Computed values

We ran DFT-PBEsol on the Ba_i^{0} defect in monoclinic BaHg2Si2Se7 [#7] (24-atom simulation cell, with respect to the elemental phases) and found that its formation enthalpy is -2.88 eV.
We ran DFT-PBEsol on a neutral Al vacancy (site 2 of 2) in InGa2Al2N5 [Cm] (30-atom cell, from the pure elements) and found that its formation enthalpy is 9.23 eV.
We ran DFT (LDA) on a neutral Y vacancy in YHg [Pm-3m] (32-atom cell, Y-rich) (remark: doubtful: it includes the strain energy of another functional's geometry) and found that its formation enthalpy is 2.15 eV.
We ran DFT-PBEsol on the V_O^{0} defect in cubic Lu2O3 [#206] (in the oxygen-rich limit, using a cell of 40 atoms) (remark: doubtful) and found that its formation enthalpy is 6.56 eV.
We ran DFT-PBE on the V_H^{0} defect in tetragonal Sr2H2ClBr [#99] (24-atom simulation cell, with respect to the elemental phases) (remark: doubtful: it includes the strain energy of another functional's geometry) and found that its formation enthalpy is 1.39 eV.
We ran r2SCAN+rVV10 on the V_Sn^{0} defect in monoclinic SnGe2N4 [#11] (28-atom simulation cell, with respect to the elemental phases) (remark: doubtful: it includes the strain energy of another functional's geometry) and found that its formation enthalpy is 7.94 eV.
We ran rev-vdW-DF2 on a neutral C vacancy in Ge7C [P3m1] (32-atom cell, C-rich) (remark: doubtful: it includes the strain energy of another functional's geometry) and found that its formation enthalpy is -2.34 eV.
We ran MACE-MPA-0 (machine-learned potential) on a neutral O interstitial in SnSi3O8 [Cmmm] (24-atom cell, from the pure elements) and found that its formation enthalpy is 3.03 eV.
We ran PET-OMat-S (machine-learned potential) on the V_Al^{0} defect in trigonal ScInAlN3 [#156] (24-atom simulation cell, with respect to the elemental phases) and found that its formation enthalpy is 6.91 eV.
When the V_W^{0} defect in orthorhombic WO3 [#63] (in the tungsten-rich limit, using a cell of 32 atoms) is calculated with DFT-r2SCAN, the formation enthalpy is 14.36 eV.
When a neutral H interstitial in Sn2S3Se [P3m1] (24-atom cell, from the pure elements) is calculated with DFT (LDA), the formation enthalpy is 0.15 eV.
We ran revPBE on the V_Ti^{0} defect in tetragonal BaTiO3 [#99] (30-atom simulation cell, with respect to the elemental phases) (remark: doubtful: it includes the strain energy of another functional's geometry) and found that its formation enthalpy is 13.58 eV.
When the W_Se^{0} defect (next to 3 W) in hexagonal ordered W0.5Mo0.5Se2 [#187] (24-atom simulation cell, with respect to the elemental phases) is calculated with PW91 (remark: doubtful: it includes the strain energy of another functional's geometry), the formation enthalpy is 5.59 eV.
When a neutral C vacancy (site 3 of 4) in Ti3Ta3C4N2 [P4mm] (48-atom cell, from the pure elements) is calculated with MACE-MPA-0 (machine-learned potential), the formation enthalpy is 0.64 eV.
We ran WC on the Li_i^{0} defect in trigonal GeSi5 [#156] (in the germanium-rich limit, using a cell of 24 atoms) (remark: doubtful: it includes the strain energy of another functional's geometry) and found that its formation enthalpy is 0.26 eV.
When the B_i^{0} defect in rock-salt NiH (in the hydrogen-rich limit, using a cell of 32 atoms) is calculated with RPBE, the formation enthalpy is 0.91 eV.
When the V_Zr^{0} defect in orthorhombic ZrPtSi [#62] (24-atom simulation cell, with respect to the elemental phases) is calculated with TPSS (remark: doubtful: it includes the strain energy of another functional's geometry), the formation enthalpy is 4.30 eV.
We ran DFT-r2SCAN on a neutral S vacancy (10-fold site) in AgTaS3 [Cmcm] (30-atom cell, from the pure elements) (remark: doubtful: it includes the strain energy of another functional's geometry) and found that its formation enthalpy is 1.86 eV.
We ran DFT-PBEsol on the V_Si^{0} defect (site 4 of 4) in monoclinic ordered Hf0.25Ti0.75Si [#6] (32-atom simulation cell, with respect to the elemental phases) and found that its formation enthalpy is 2.99 eV.
When the V_Ga^{0} defect in tetragonal SrLaGaO4 [#107] (35-atom simulation cell, with respect to the elemental phases) is calculated with MACE-MPA-0 (machine-learned potential), the formation enthalpy is 6.84 eV.
We ran DFT-PBEsol on the Ga_i^{0} defect in monoclinic ordered In0.25Ga0.25Al0.5N [#8] (32-atom simulation cell, with respect to the elemental phases) and found that its formation enthalpy is 6.86 eV.
When a neutral P vacancy (site 2 of 4) in TaWMo4P6 [Pmm2] (24-atom cell, from the pure elements) is calculated with vdW-DF-cx (remark: doubtful: it includes the strain energy of another functional's geometry), the formation enthalpy is 3.26 eV.
We ran DFT-PBE on the V_Si^{0} defect in tetragonal CoNiSi4 [#123] (24-atom simulation cell, with respect to the elemental phases) and found that its formation enthalpy is 2.01 eV.
We ran DFT (LDA) on the H_i^{0} defect in ReO3-type AlF3 (in the aluminum-rich limit, using a cell of 32 atoms) and found that its formation enthalpy is 2.19 eV.
When the V_Li^{0} defect (next to 1 Br and 5 Cl) in monoclinic ordered LiCl0.75Br0.25 [#12] (+3% biaxial strain in the (001) plane (cubic {311}), 32-atom supercell, referenced to the pure elements) is calculated with DFT-PBEsol, the formation enthalpy is 4.35 eV.
When the H_i^{0} defect in monoclinic LaYH2O4 [#6] (32-atom simulation cell, with respect to the elemental phases) is calculated with revPBE (remark: doubtful: it includes the strain energy of another functional's geometry), the formation enthalpy is 2.35 eV.
When the V_N^{0} defect (next to 4 Ge) in rhombohedral ordered Ge2.5Si0.5N4 [#166] (28-atom simulation cell, with respect to the elemental phases) is calculated with DFT-PBE (remark: doubtful: it includes the strain energy of another functional's geometry), the formation enthalpy is 2.34 eV.
When the C_i^{0} defect in trigonal TaGe2 [#153] (in the tantalum-rich limit, using a cell of 27 atoms) is calculated with rev-vdW-DF2 (remark: doubtful: it includes the strain energy of another functional's geometry), the formation enthalpy is 3.58 eV.
We ran PET-OMat-S (machine-learned potential) on the Ge_i^{0} defect in rhombohedral ordered Si0.5Ge0.5 [#160] (in the germanium-rich limit, using a cell of 32 atoms) and found that its formation enthalpy is 3.38 eV.
We ran DFT (LDA) on the B_i^{0} defect in C15b Laves phase CaMgNi4 (24-atom simulation cell, with respect to the elemental phases) (remark: doubtful: it includes the strain energy of another functional's geometry) and found that its formation enthalpy is 0.67 eV.
We ran MACE-MPA-0 (machine-learned potential) on the V_Hf^{0} defect (site 1 of 2) in tetragonal ordered Hf0.75Zr0.25O2 [#121] (24-atom simulation cell, with respect to the elemental phases) and found that its formation enthalpy is 15.92 eV.
We ran DFT-PBEsol on a neutral Al-on-B antisite in MoAlB MAB phase [Cmcm] (30-atom cell, from the pure elements) and found that its formation enthalpy is 2.92 eV.